Simulation summary

| compound | symmetry | system | method | computed minimum direct energy gap [eV] |
|---|---|---|---|---|
| Zn₂Cu₄Si₂Se₅S₃ | P1 | - | r2SCAN+D3(BJ) | 1.272 |
| Cu2SnS3 | Cc | at 6 GPa | HSE06 | 0.921 |
| BaYF5 | P4/mmm | -2.25% biaxial strain in the (001) plane | r2SCAN | 7.311 |
| TlInSeCl6 | I-4 | on the lattice of TlInSeBr6 | N12-SX | 3.672 |